Calculations on Ga_In (4-fold site) in In2ScS4 (space group Imma) (1/8 substitution) with DFT (r2SCAN) yield a substitution energy of 0.05 eV.

With WC, we obtain for Mg2ZnCdTeSe3 (space group Cm) a mean electron effective mass of 0.12 m_e.

With hybrid DFT (HSE06), we obtain for a neutral Al vacancy (next to 4 P) in Al8NP7 (space group P-4m2) (64-atom cell) a theoretical widest gap near the Fermi level of 0.912 eV and a theoretical gap between filled and empty levels of 0.000 eV.

With DFT (r2SCAN), we obtain for Zr4Zn6AlSn5 (space group Fmmm) a theoretical band gap of 0.00 eV.

Calculations on neutral Al_Ti (next to 2 Al and 10 Ti) in AlTi7 (space group Fm-3m) (supercell size: 32 atoms, chemical potential limit: Ti-rich) with SCAN (remark: doubtful: it includes the strain energy of another functional's geometry) yield a formation energy of -0.25 eV.

Calculations on neutral Li_i in ordered Ta0.5Nb0.5WS4 (space group P3m1) (cell size N_atoms = 36) with HISS yield a density of states within about 0.4 eV of the Fermi level of 0.340 states/eV per atom.

With DFT-PBEsol, we obtain for LaSc3Al8 (space group P3m1) a density of states within about 0.4 eV of the Fermi level of 0.586 states/eV per atom.

Calculations on a (100) thin film of AuWTa (about 8 Å thick, with silver in place of the outermost gold) with hybrid DFT (HSE06) yield a density of states within about 0.2 eV of the Fermi level of 0.517 states/eV per atom.

With r2SCAN+rVV10, we obtain for FeIn15P16 (space group I-43m) a largest spin moment on one atom of 3.587 μB.

With DFT-PBEsol, we obtain for La_Ba in Zn2BaGeSi (space group I4mm) (1/5 substitution) a substitution energy of -0.21 eV.

With DFT (r2SCAN), we obtain for neutral V_Te in AuK5O2Te (space group P4/mmm) (cell size N_atoms = 36) a mean outward shift of the defect site's first shell of neighbours of 0.068 Å and a largest shift of a host atom of 0.105 Å.

With PET-OMat-S (machine-learned potential), we obtain for a neutral Mg-on-Al antisite in MgLa2Al (space group P4/mmm) (32-atom cell, from the pure elements) a formation energy of 0.43 eV.

With DFT (r2SCAN), we obtain for C_N (site 1 of 3) in Ti5HfN5 (space group P-1) (1/15 substitution) a density of states within about 0.4 eV of the Fermi level of 0.444 states/eV per atom.

With DFT (r2SCAN), we obtain for the (100) surface plane of Zn2MgSSe2 (space group I-4m2) (film 7.9 angstroms in thickness) a surface energy of 0.47 J/m2.

With r2SCAN+SOC, we obtain for the (10-11) surface plane of In4CuPd2 (space group R-3m) (film 3.6 angstroms in thickness) (remark: doubtful: it includes the strain energy of another functional's geometry) a surface energy of 0.76 J/m2.

Calculations on GaCr4 (space group I4/m) with DFT (LDA) (remark: doubtful: it includes the strain energy of another functional's geometry) yield a formation energy of -0.02 eV/atom.

Calculations on the (11-20) surface of Ba2NiZn (space group R3m) (6.5 Å film) with DFT-PBEsol yield a work function of 2.59 eV.

With HISS, we obtain for Fe2Pt2Pd5 (space group C2/m) a density of states within about 0.2 eV of the Fermi level of 0.369 states/eV per atom, a spin polarisation near the Fermi level of -45.75 % and a largest spin moment on one atom of 3.772 μB.

With DFT-PBEsol, we obtain for Hf_V in a sheet of CdV2Br6 (1/10 substitution) a net spin moment of the cell of 25 μB and a largest spin moment on one atom of 2.604 μB.

With DFT (r2SCAN), we obtain for Au_Cu in CuRu2Ti3 (space group P4/mmm) (1/4 substitution) a density of states within about 0.4 eV of the Fermi level of 0.609 states/eV per atom.

Calculations on Pb_Al (6-fold site) in AlGaMgO4 (space group Cm) (1/8 substitution) with r2SCAN+rVV10 yield a substitution energy of 7.69 eV.

With PBEsol+SOC, we obtain for L12 Rh3Ti a density of states within about 0.4 eV of the Fermi level of 0.914 states/eV per atom.

Calculations on a (010) thin film of ZrCaO3 (thickness t ≈ 10 Å (ordered-cell indices), Zn substitution at the outermost Ca sites) with mBEEF yield an ionization energy of 6.42 eV.

With PBEsol+DMFT, we obtain for Ga_Al (next to 3 Co) in Al3CuCo (space group R3m) (1/21 substitution) a largest lasting moment of a d shell in the paramagnet of 0.466 μB and a largest instantaneous moment of a d shell of 1.473 μB.